Calculated properties

Task: estimate the r²SCAN+rVV10//rev-vdW-DF2 result for dissociation of adsorbed H₂ into 2 adsorbed H atoms on Rh(100) (remark: the same calculation in rev-vdW-DF2 missed its lab check; it probably has a faster way to split; no saddle was found on the path).
Answer: proposed-path barrier height above the adsorbed initial state 0.03 eV and peak energy of the proposed reaction pathway with respect to the gaseous reactant -0.05 eV

Q: What does RPBE//rev-vdW-DF2 give for the reaction Al(CH3CH(CH2)CH3)3Cl* → Al(CH3CH(CH2)CH3)3* + Cl* on Al-terminated NiAl(100) (remark: no saddle was found on the path)?
A: The proposed-path barrier height above the adsorbed initial state is 0.21 eV.

Task: estimate the r²SCAN+rVV10//rev-vdW-DF2 result for AlCl₃* → AlCl₂* + Cl* on Al₃Ta(110), Al-terminated, 3.6 N(CH₃)₂ nm⁻² precoverage (1.4 nm² cell) (remark: the same calculation in rev-vdW-DF2 missed its lab check on clean surfaces' barriers; no saddle, and the path may rise further).
Answer: proposed-path barrier height above the adsorbed initial state 0.94 eV and peak energy of the proposed reaction pathway with respect to the gaseous reactant -1.04 eV

Task: estimate the optB88-vdW//rev-vdW-DF2 result for the dissociation of Zn(C₂H₅)₂* into Zn(C₂H₅)* and C₂H₅* on the Ru(0001) surface precovered with C₂H₅ at 4.9 nm⁻² (1.02 nm² cell) (remark: the same calculation in rev-vdW-DF2 missed its lab check on clean surfaces' barriers; an adsorbed state may be short-lived; the layer has a lower arrangement that the search missed; the search may have missed a lower arrangement of the layer; no saddle, as the path falls straight to the products).
Answer: proposed-path barrier height above the adsorbed initial state 0.11 eV

Q: What does r²SCAN+rVV10//rev-vdW-DF2 give for the splitting of surface-bound SiH₃CH₃ into adsorbed SiH₂CH₃ and one hydrogen adatom on the silicon-terminated (10-12) face of TaSi₂ precovered with 6.5 iodine atoms per square nanometer (1.53 nm² cell) (remark: the same calculation in rev-vdW-DF2 missed its lab check on clean surfaces' barriers; the surface itself rearranges; an adsorbed state may be short-lived; the barrier may be far too high, as the path may not begin at the reactant's lowest pose; the layer rearranges into a higher form than its reference, and a lower one may exist; the search may have missed a lower arrangement of the layer; the barrier may be far too high, as the top wasn't joined to the reactant; getting through the layer probably has a higher barrier; no saddle, as the path falls straight to the products)?
A: The proposed-path barrier height above the adsorbed initial state is 1.30 eV.

Task: estimate the r²SCAN+rVV10//rev-vdW-DF2 result for the reaction Ru(tmm)(CO)* → Ru(CO)* + tmm* on Al/Ru-terminated RuAl(110) (tmm: trimethylenemethane) (remark: the same calculation in rev-vdW-DF2 missed its lab check; no saddle, and the path may rise further; the slab's lower magnetic state isn't used).
Answer: proposed-path barrier height above the adsorbed initial state 0.76 eV

Q: What does r²SCAN+rVV10//rev-vdW-DF2 give for the reaction Ni(CH2CHCH2)2* → Ni(CH2CHCH2)* + CH2CHCH2* on Ni-terminated δ-Ni2Si(100) (axes b < a < c) precovered with 22.9 Ni per nm² (1.05 nm² cell) (remark: the same calculation in rev-vdW-DF2 missed its lab check on clean surfaces' barriers; may include the slab's own magnetism; close to its periodic image, so may depend on the cell's size; an adsorbed state may be short-lived; no saddle, as the path falls straight to the products)?
A: The proposed-path barrier height above the adsorbed initial state is 0.08 eV.

Q: What does r²SCAN+rVV10//rev-vdW-DF2 give for the reaction Co(CH2CHCH2)(CO)3* → Co(CH2CHCH2)(CO)2* + CO* on Si-terminated CoSi2(111) precovered with 8.1 Cl per nm² (1.49 nm² cell) (remark: the same calculation in rev-vdW-DF2 missed its lab check on clean surfaces' barriers; the surface itself rearranges; the layer rearranges into a higher form than its reference, and a lower one may exist; the barrier may be far too high, as the top wasn't joined to the reactant; no saddle, as the path falls straight to the products)?
A: The proposed-path barrier height above the adsorbed initial state is 0.51 eV.